1. orthorhombic zirconium tungsten sulfide (ZrWS2) (No. 25): PET-OMat-S (machine-learned potential) ΔH_f -0.72 eV per atom
2. cubic RuFe intermetallic (No. 221): PBE net magnetization 1.50 μB per atom
3. trigonal HfSSe (No. 156), isolated sheet, 5 ML: HSE06@PBE (remark: doubtful) conduction band minimum below the vacuum level 4.70 eV
4. alpha-quartz SiO2 (0001) (No. 154), 10.9 Å thick: PBEsol ionization potential (IP) 8.37 eV [measured: SiO2 (amorphous): ionisation energy 9.4 eV]
5. Hg5SSe2Te2 (R3m), (11-20) surface, 8.8 Å film: PBE conduction band minimum below the vacuum level 4.27 eV
6. rutile GeO2 (P42/mnm), (100) surface, 4.4 Å film: PBE ionization potential (IP) 8.65 eV
7. α-Cs3Sb2Cl9 (No. 150), neutral interstitial oxygen, 28-atom supercell, referenced to the pure elements: PBE (remark: doubtful) defect formation energy 0.52 eV
8. SnGeO4 (P-421m): AM05 (remark: doubtful: it includes the strain energy of another functional's geometry) ΔH_f -1.47 eV per atom
9. ThCr2Si2-type BaPd2As2 (100), 4.5 Å thick: PBE E_surf 0.56 J/m^2
10. tetragonal strontium selenide (SrSe) (No. 139), neutral interstitial hydrogen, in-plane strain: +3% biaxial, plane: (001), cell size: 32 atoms, μ_Sr at the Sr-rich limit: PBEsol defect formation energy 1.66 eV
11. Rh (Fm-3m), (111) surface, 6.5 Å film: PW91 electronic density of states near the Fermi level (within about 0.2 eV) 1.811 states/eV per atom
12. tetragonal hafnium tin oxide (HfSnO4) (No. 141), vanadium replacing hafnium, 1 out of 4: PW91+U total spin moment per cell 1 μ_B, maximum local spin moment 1.032 μ_B